First-principles data

formula; symmetry; system; theory; remark; formation energy E_f [eV]
trigonal W₂MoN₃; P3m1, No. 156; V(W) (q = 0) (site 1 of 4), 48-atom cell, from the pure elements; DFT (PBE); -; 1.22
C54 TiSi2; Fddd; neutral Si vacancy, 36-atom cell, Si-rich; r2SCAN meta-GGA; doubtful: it includes the strain energy of another functional's geometry; 2.38
rhombohedral ordered Ge₀.₂₅Si₀.₇₅; R3̄, No. 148; V(Si) (q = 0), 32-atom cell, Ge-rich; DFT (PBE); -; 1.71
cubic triniobium tin; -; Sn(Nb) (q = 0), 32-atom cell, Sn-rich; r2SCAN meta-GGA; doubtful: it includes the strain energy of another functional's geometry; 0.24
cubic Mo₆PtAl; Pm3̄, No. 200; V(Al) (q = 0), 32-atom cell, from the pure elements; DFT (PBE); -; 3.82
orthorhombic ordered Hf₀.₂₅Zr₀.₇₅N; Imm2, No. 44; V(Hf) (q = 0), 32-atom cell, from the pure elements; r2SCAN+SOC; doubtful: it includes the strain energy of another functional's geometry; 4.22
orthorhombic BaCu₃O₄; Cmmm, No. 65; V(Cu) (q = 0) (site 2 of 2), 32-atom cell, from the pure elements; DFT-LDA; doubtful; 1.27
grattarolaite (Fe₃PO₇); -; Cuᵢ (q = 0), 33-atom cell, from the pure elements; DFT (PBEsol); "not the ground state; doubtful"; 0.64
cotunnite-type calcium hydride; -; V(H) (q = 0) (4-fold site), 24-atom cell, Ca-rich; revPBE; doubtful; 0.68
orthorhombic Ba₃HfTi₂O₉; Cmm2, No. 35; Cuᵢ (q = 0), 30-atom cell, from the pure elements; SevenNet-l3i5 (machine-learned potential); -; 4.50
orthorhombic ordered PtPdGe₀.₅Si₀.₅; Pmmm, No. 47; V(Pt) (q = 0), 24-atom cell, from the pure elements; r2SCAN+rVV10; doubtful: it includes the strain energy of another functional's geometry; 1.62
α-germanium(IV) nitride; -; V(N) (q = 0) (site 2 of 4), 28-atom cell, Ge-rich; BLYP; doubtful: it includes the strain energy of another functional's geometry; 2.39